Simulation summary

## CoFe₂HfO₆ [No. 146]
r2SCAN+U results
net spin moment: 0.70 μ_B/atom